First-principles data

| crystal | space group | case | method | result |
|---|---|---|---|---|
| Ag2ScGaS4 | I-42m | - | MACE-MPA-0 (machine-learned potential) | lowest optical phonon at the zone centre (negative if imaginary) 51.76 cm⁻¹ |
| marcasite FeS2 | Pnnm | - | HSE06 | calculated smallest direct gap 3.057 eV |
| RbCuWO4 | I-4, #82 | -1.5% biaxial strain parallel to (001) | PBEsol | calculated smallest direct gap 1.918 eV |
| In2MnZnF6 | Fm-3m | -1% uniaxial strain along [110] | PBEsol | volume 14.4 Å³/atom |